AM05 predicts that substitutional Ca on the Nb site in Nb2AlC MAX phase [P63/mmc] (doped with 25% calcium) has a density of states within about 0.4 eV of the Fermi level of 0.549 states/eV per atom.

optB86b-vdW gives the La2Cu2Ga(101) surface [P4/mbm] (3.5 Å thick layer) (remark: doubtful: it includes the strain energy of another functional's geometry) a surface energy of 1.2 J/m2.